## Ca substituting for Al at the (10-14) twin boundary in corundum Al2O3, substituting for Al 2.7 Å from the boundary plane, charge -1, one solute atom per 0.67 nm²
DFT-r2SCAN results
remark: not checked against measurements; no finite-size charge correction; the two grains differ in potential
energy of the segregated solute minus that of the solute on a substitutional site in bulk Al2O3: -0.29 eV